DFT results

the Σ85 (13 1 0)[001] symmetric tilt grain boundary in bcc Mo by r2SCAN meta-GGA (remark: not checked against measurements; may depend on the cell's size) → Griffith work of fracture to the crystal's plain, relaxed surfaces 5.74 J/m²